crystal; space group; case; functional; remark; result
CaAl₂Ge₂; P-3m1; on the lattice of YAl2Ge2; SevenNet-0 (machine-learned potential); -; wavenumber of the lowest-lying optical phonon at the Brillouin zone centre (negative if imaginary) 60.33 cm-1
Zr2AgCd; P4/mmm; on the lattice of Zr2AgZn; hybrid DFT (HSE06); doubtful; density of states N(E) averaged over approximately E_F ± 0.2 eV 0.912 states/eV per atom
Sr2PdPtGe6; Amm2; -; SevenNet-l3i5 (machine-learned potential); -; compression modulus 69 GPa
Pb₂Si₃C₄Ge; R3m; at 6 GPa; DFT (r2SCAN); -; theoretical bandgap 0.00 eV
ordered In₀.₇₅Al₀.₂₅As; R3m; on the lattice of In3AlP4; DFT (r2SCAN); -; "mean nearest-neighbour distance 2.485 angstrom; ⟨d⟩ from the As site to its 4 NNs 2.513 angstrom"
HfAgInSn; Pmmm; -; DFT (PBEsol); -; resistivity ρ at 300 K 15.6 μΩ cm
Ca₂SrBr₆; P-62m; -; DFT (r2SCAN); -; "wavenumber of the lowest-lying optical phonon at the Brillouin zone centre (negative if imaginary) -75.95 cm-1; mean high-frequency relative permittivity 3.643; static refractive index n(0) averaged over directions 1.909; Δn (n_e − n_o) -0.009"
CuAuAl2S4; I-4; -; HLE17; -; theoretical bandgap 2.27 eV
NaRbBi2Te4; C2; -; DFT (r2SCAN); without LO-TO splitting; highest phonon wavenumber at q = 0 (without LO–TO splitting) 138 cm-1
In5PBi2Sb2; R3m; -; hybrid DFT (HSE06); -; theoretical bandgap 0.00 eV
ordered CdS₀.₆Se₀.₄; I-4m2; +2% uniaxial strain along [001], other dimensions held; Stillinger-Weber (force field); -; "elastic strain energy 3.129 meV per atom; σ (uniaxial, tension positive) 1.915 GPa"
rutile-type RuO₂; -; -2.25% biaxial strain in the (001) plane, other dimensions held; mBEEF; -; "density of states N(E) averaged over approximately E_F ± 0.2 eV 0.449 states/eV per atom; elastic strain energy 20.42 meV per atom; mean in-plane stress (negative in compression) -14.46 GPa"